AuAgSn2 (001) [P21/m], 7.0 Å film by PBEsol => work function Φ 4.02 eV
SrCaSi4 [I-4m2], (100) surface, 10.8 Å film by PBEsol => work function Φ 3.36 eV